Simulation summary

Compound	Symmetry	System	Theory	Remark	Result
Hf3Pd3Sb4	#220	-	r2SCAN meta-GGA	-	net magnetic moment μ 0.00 μB/atom
LiMgPtGa	#164	-	DFT (PBEsol)	-	bulk modulus B0 72 GPa
Be15Sn2Ge15N32	#1	-	r²SCANh	-	calculated energy gap 1.76 eV
La7Cu8RhO16	#2	-	r²SCANh	-	ΔHf -2.29 eV/atom
ZnIn2TiO6	#59	-	r2SCAN meta-GGA	-	mass per unit volume 6.12 g/cm^3; formation energy with respect to competing phases 18 meV per atom; E_coh 5.04 eV/atom
Al2Se3 (dialuminum triselenide)	#44	-	r2SCAN meta-GGA	-	net magnetic moment μ 0.00 μB/atom
KCu2O2	I41/amd	-	r2SCAN meta-GGA	-	ΔHf -0.88 eV/atom
LuSb3Se6	#14	-	r²SCAN+rVV10	-	mass per unit volume 5.98 g/cm^3; formation energy with respect to competing phases 30 meV per atom; E_coh 3.63 eV/atom
CsRu3O6	P21/m	(001) surface, slab: large	RPBE	relaxed again to a b axis 7% longer than its try's	CO adsorption energy (RPBE) -0.25 eV
Ra2P	P-3m1	-	r²SCAN+D4	-	atomic volume 54.9 Å³ per atom
Hf5Te4	#87	-	r2SCAN meta-GGA	-	ΔHf -0.72 eV/atom
Mg4CdS5	P63/mmc	-	r²SCAN+rVV10	-	ΔHf -1.46 eV/atom
TlBaBiTeO6	#216	-	HSE06 hybrid DFT	-	calculated energy gap 2.52 eV
SrIr4Al2Si2	#123	-	r2SCAN meta-GGA	-	ΔHf -0.96 eV/atom
layered perovskite K2SrTa2O7	-	-	the study of doping limits (r²SCAN, against HSE06's band edges)	-	p-type Fermi-level pinning energy above the valence-band maximum 1.30 eV; n-type Fermi-level pinning position below the conduction band edge -1.02 eV
indium orthovanadate-I	-	-	HSE06 hybrid DFT	-	calculated energy gap 4.53 eV
Cs2LiLuCl6	Fm-3m	-	r²SCAN+rVV10	-	ΔHf -2.52 eV/atom
C15 Laves phase CeIr2(1 0 0) surface	-	-	r2SCAN meta-GGA	-	specific surface energy 1.80 J m⁻²
MgCN2 (magnesium carbodiimide)	#166	-	a calculation of effective masses (r²SCAN on HSE06's structure, without spin-orbit coupling)	-	energy separation between the highest and second-highest valence bands at the VBM k-point 0.00 eV
Ta7N9	P321	-	r2SCAN meta-GGA	-	bulk modulus B0 288 GPa
CsNiO2F	#40	-	r²SCAN+U	-	calculated lowest direct bandgap 1.07 eV
La5ThAlGe5(2 3 0) surface	#11	-	DFT (PBEsol)	-	specific surface energy 0.97 J m⁻²
TiCoPtGa	F-43m	neutral Ga vacancy	r2SCAN meta-GGA	-	total magnetic moment change ΔM upon vacancy formation -2.91 μB
Sc2ZrC	R-3m	-	r2SCAN meta-GGA	-	bulk modulus B0 84 GPa